At the r2SCAN+rVV10 level, orthorhombic Sr3AsN (space group Pnma, no. 62) (at 300 K) shows a phonon thermal conductivity (κph) of 1.7 W/mK, a lattice thermal conductivity κ_pure of isotopically pure material of 1.7 W/mK, a lattice thermal conductivity including grain-boundary scattering (100 nm grains) of 1.4 W/mK, a lattice component of thermal diffusivity of 1.1 mm²/s, a CV/V of 1.49 MJ/(m³ K) and a heat-capacity-weighted mean anharmonic linewidth relative to frequency (%) of 3.6.
At the r²SCAN level, hexagonal Li3Sr2C6O6N6F (space group P63/m, no. 176) (at 600 K) shows a Λ_median of heat-carrying phonons of 5.0 nm, a thermal-conductivity-weighted median phonon group velocity of 2.6 km s⁻¹ and a median relaxation time of heat-carrying phonons of 1.6 ps.